Q: What does r2SCAN+rVV10 give for a substrate-free HfO2 film with a thickness of 8 cation layers, cut parallel to the (101) plane of the polar Pca21 crystal (polar along c, each face carrying 4 H2O per 36 Å² cell, with 1 H⁺ fewer on the positive face and 1 more on the negative face) (remark: not checked against measurements; the bare film is only metastable; some molecules are loosely bound and turn easily; sensitive to the arrangement of H)?
A: The ionisation energy change ΔIE from the bare film (bulk band-edge reference, two-face average) is -1.06 eV.

Q: What does r2SCAN+rVV10 give for a substrate-free Hf0.5Zr0.5O2 film with a thickness of 8 cation layers, cut parallel to the (101) plane of the polar Pca21 crystal (polar axis along [001], Hf and Zr ordered in alternate layers, 1×2 supercell, OH⁻ and H⁺ adsorbed on the positive and negative faces respectively, 3 of each per 74 Å²) (remark: not checked against measurements; the bare film is only metastable; sensitive to the arrangement of H)?
A: The ionisation energy change ΔIE from the bare film (bulk band-edge reference, two-face average) is -0.66 eV.

Task: estimate the HSE06 on r2SCAN+rVV10 geometries result for a substrate-free ZrO2 film with a thickness of 6 cation layers, cut parallel to the (010) plane of the polar Pca21 crystal (polar axis along c, 2 NH3 adsorbed on each surface per 27 Å² cell) (remark: not checked against measurements; the bare film is only metastable; sensitive to the arrangement of H).
Answer: ionisation energy change ΔIE from the bare film (bulk band-edge reference, two-face average) -3.19 eV

Task: estimate the one-shot HSE06 on r2SCAN+rVV10 orbitals and geometries result for a free-standing GeO2(100) thin film (rutile, P42/mnm, 6 cation layers) (2×2 in-plane cell, uptake of 3 HF per face per 51 Å²) (remark: not checked against measurements; sensitive to the arrangement of H).
Answer: ionisation energy change ΔIE from the bare film (bulk band-edge reference, two-face average) -0.47 eV